DFT results

r2SCAN+rVV10 predicts that RbTi4O3N2 (R-3m) has an energy of formation of -2.40 eV per atom. r2SCAN+rVV10 gives rhombohedral Ir$_{2}$Si$_{3}$Te$_{3}$ (No. 148) a volume of 21.5 Å³ per atom. r²SCAN gives the (100) surface plane of dmitryivanovite (CaAl$_{2}$O$_{4}$) an ionization potential of 5.02 eV. HSE06 gives cubic IrGa (No. 198) a theoretical band gap of 0.06 eV. r2SCAN+rVV10 predicts that tetragonal Cs$_{2}$NiAl$_{4}$Si$_{2}$ (No. 139) has a net moment of 0.00 μB per atom. Experiment gives HfSiO4 (amorphous) a band gap of 6.0 eV. GW (G₀W₀@r2SCAN) gives scheelite-type HfSiO$_{4}$ (start: r²SCAN) a theoretical band gap of 7.55 eV. r²SCAN predicts that Li3SeF (Pm-3m) has a shear modulus of 41 GPa and a Young's modulus of 97 GPa. PBEsol gives RbSc8Cl8 (R-3m) an energy of formation of -1.51 eV per atom. r²SCAN gives trigonal MnCoAs$_{2}$ (No. 164) a volume of 15.4 Å³ per atom. r²SCAN gives monoclinic Co$_{2}$Ni$_{2}$Pt$_{5}$ (No. 12) (remark: the magnetic order is undecided) a largest atomic moment of 2.22 μB, a magnetisation of 0.00 T, a size of the spin polarisation at Fermi level of 0.00 % and a lead of parallel spins over the best other order of -1 meV per magnetic atom. r²SCAN predicts that the (10-10) surface of Sc2GeN (P63/mmc) has a work function of 3.22 eV. r2SCAN+U predicts that orthorhombic MnUO$_{4}$ (No. 74) has an overpotential of oxygen evolution of 0.90 V, a free energy of the step from OH to O of 2.13 eV, a free energy of adsorbed OH of 1.20 eV and a distance from 1.6 eV of the free energy of the step from OH to O of 0.53 eV.